Simulation summary

formula, symmetry, system, theory, density of states within about 0.4 eV of the Fermi level [states/eV per atom]
InAu2Sb, Amm2, -, HSE06 hybrid DFT, 0.335
NaLiTi2S4, P2/m, "m/n superlattice, m = 1, n = 1", GGA-PBEsol, 0.489